Computed values

MgCdZn2S4 in I-42m by DFT-PBEsol -> mass density 3.851 g/cm3, mean nearest-neighbor separation 2.371 Å, a 5.514 Å, lattice constant c 11.22 Å, mean Zn–neighbor distance (4 nearest neighbors) 2.338 Å
Ba3Sr3Mg3Zn2HgN3 in Pmmm by BEEF-vdW -> E_form -0.36 eV/atom
Lu3AlO6 in R-3, neutral aluminum-on-lutetium antisite defect, 40 atoms/cell by DFT-HSE06 -> calculated max. energy gap near EF 5.893 eV, calculated highest occupied to lowest unoccupied eigenvalue gap 5.893 eV
Ag2BrCl3 in Pm by r²SCAN+D4 -> E_form -0.52 eV/atom
Li2UN2 in P-3m1 by AM05+SOC -> N(E) within ~0.4 eV of EF 0.842 states/eV per atom, max. atomic spin moment ms 1.050 μ_B, maximum magnitude of the site-projected orbital moment 1.344 μ_B
Pt6Ga8Si in R-3 by HSE12s -> calculated VBM–CBM gap 0.00 eV
TaNb2C2 in R-3m, (11-20) surface, d_slab = 7.8 Å by rev-vdW-DF2 (remark: doubtful: it includes the strain energy of another functional's geometry) -> surface formation energy 3.47 J m⁻²
PuPt5 in F-43m, Au substituting for Pt (6-fold site), 1 in 20 by DFT-PBEsol (remark: not the ground state; doubtful) -> net magnetic moment of the simulation cell (spin only) 15.62 μ_B
TiTaNbRu3 in P4mm, neutral niobium-on-tantalum antisite defect, 24 atoms/cell by TM -> N(E) within ~0.4 eV of EF 0.749 states/eV per atom
Co2PtNiCu4 in P3m1, (11-20) surface, d_slab = 6.4 Å by r²SCAN+rVV10 -> total magnetic moment per atom 0.59 μ_B/atom
HfPdCu, (110)-oriented slab, thickness ≈ 7 Å, Co substituted for the outermost Cu by DFT-HSE06 (remark: doubtful) -> work function φ 4.23 eV
Ga2SSe2 in Cm, (010) surface, d_slab = 5.6 Å by DFT-r2SCAN -> surface formation energy 0.43 J m⁻²
ZrNb2N3 in R32, neutral Nb vacancy (site 1 of 2), 48-atom cell by DFT-r2SCAN -> average outward displacement of the defect's nearest neighbors 0.097 Å, max. displacement of host atoms 0.123 Å
TlI3 in Pnma, (010) surface, d_slab = 15.5 Å by DFT-HSE06 -> calculated minimum vertical band gap 2.494 eV
MgAlInSnO6 in R3 by DFT-r2SCAN -> electron effective mass 0.29 m0
TiCu9In2 in C2/m, neutral copper-on-indium antisite defect, 36-atom supercell, referenced to the pure elements by r²SCAN+rVV10 -> formation energy E_f 0.64 eV
Sr2CuNi3P4 in P-4m2, neutral nickel-on-phosphorus antisite defect (site 2 of 3), 30-atom supercell, referenced to the pure elements by BEEF-vdW (remark: doubtful: it includes the strain energy of another functional's geometry) -> formation energy E_f 1.05 eV
Hf3Zr2C4N in R-3m by rev-vdW-DF2 -> N(E) within ~0.4 eV of EF 0.166 states/eV per atom
LaPdAuSn2 in P4/nmm by DFT-PBEsol -> N(E) within ~0.4 eV of EF 0.425 states/eV per atom
MgAg2TeSe4 in Imma, (110) surface, 13.9 Å film by BLYP -> calculated VBM–CBM gap 0.00 eV
In2Ga2AsSb3 in Pm, tellurium substituting for antimony (site 3 of 3), substitution level 1/12 by DFT-HSE06 (remark: doubtful) -> net magnetic moment of the simulation cell (spin only) 0.000 μ_B, max. atomic spin moment ms 0.000 μ_B
TiTaCN in R3m, (11-20) surface, d_slab = 9.2 Å by DFT-r2SCAN -> surface formation energy 3.07 J m⁻²
In5P2AsSb2 in Imm2, (100) surface, d_slab = 4.4 Å by DFT-HSE06 -> calculated VBM–CBM gap 2.10 eV
Fe3Co2Pt in P-3m1, (10-10) surface, d_slab = 3.5 Å by DFT-PBEsol (remark: doubtful) -> total magnetic moment per atom 2.12 μ_B/atom